- trigonal Co7Rh5 (P3m1, trigonal), iridium substituting for cobalt (IrCo) (site 1 of 7), 14.3% Ir doping: HSE06 DOS within ~0.4 eV of E_F 0.527 states/eV per atom, electron spin polarization in an energy window around E_F -25.09 %, net spin magnetisation per cell 16.23 μ_B, maximum local spin moment 2.348 μ_B